First-principles data

When B1-phase AlN with In occupying 16.7% and Y occupying 16.7% of cation sites (no applied stress, one SQS realization with cell contents Al32In8Y8N48) is calculated with LDA (remark: the same calculation in r2SCAN+rVV10 missed its lab check), the total energy relative to the wurtzite structure is 299.0 meV per formula unit.
When sphalerite-type Zn0.67Mg0.33O with La occupying 4.17% of the cation sublattice and compensating vacancies occupying 2.08% of it (no applied stress, one SQS realization with cell contents Zn29Mg16La2O48) is calculated with HSE06 on r²SCAN+rVV10 geometries (remark: not checked against measurements), the total energy relative to the wurtzite structure is 44.7 meV per formula unit.